DFT results

| Crystal | System | Functional | Mean atomic charge of Nb from Bader analysis [e] | Mean atomic charge of Zr from Bader analysis [e] | Mean atomic charge of Mg from Bader analysis [e] | Mean atomic charge of O from Bader analysis [e] |
|---|---|---|---|---|---|---|
| ZrO2 with the monoclinic P21/c structure and dual cation substitution by Mg (6.25%) and Nb (12.5%) | stress-free, one quasi-random Zr26Nb4Mg2O64 cell | r²SCAN+rVV10 | 2.86 | 2.68 | 1.78 | -1.32 |